DFT results

Calculations on calcium-doped tetragonal ZrO₂ (space group P42/nmc) with Ca on 6.25% of its cation sites and compensating vacancies on 3.12% of its O sites (in-plane cell vectors of the polar phase's (111) plane scaled by +2% biaxial strain, own orientation of lowest energy, one special quasi-random Zr₃₀Ca₂O₆₂ cell) with PBEsol (remark: the same calculation in r2SCAN+rVV10 missed its lab check; the tetragonal cell is distorted, and is tetragonal only on average) yield a total energy minus that of the monoclinic film of -37.9 meV per formula unit.

With r2SCAN, we obtain for tetragonal (P42/nmc) ZrO2 with La on 6.25% of the cation sites and compensating vacancies on 1.56% of the O sites (clamped to the polar phase's (111) plane at +3% biaxial strain, in its own lowest orientation, one quasi-random Zr30La2O63 cell) (remark: the same calculation in r2SCAN+rVV10 missed its lab check; the tetragonal cell is distorted, and is tetragonal only on average) a total energy minus that of the monoclinic film of 14.7 meV per formula unit.

With r²SCAN+rVV10, we obtain for antipolar orthorhombic (Pbca) HfO₂ co-doped with 6.25 cat.% Al and 6.25 cat.% Nb (in-plane cell vectors of the polar phase's (001) plane scaled by +2% biaxial strain, own orientation of lowest energy, one special quasi-random Hf₂₈Al₂Nb₂O₆₄ cell) (remark: not checked against measurements) a total energy minus that of the monoclinic film of 81.3 meV per formula unit.

With r2SCAN, we obtain for lanthanum-doped tetragonal ZrO₂ (space group P42/nmc) with La on 12.5% of its cation sites and compensating vacancies on 3.12% of its O sites (in-plane cell vectors of the polar phase's (111) plane scaled by +2% biaxial strain, own orientation of lowest energy, one special quasi-random Zr₂₈La₄O₆₂ cell) (remark: the same calculation in r2SCAN+rVV10 missed its lab check; the tetragonal cell is distorted, and is tetragonal only on average) a total energy minus that of the monoclinic film of -47.5 meV per formula unit.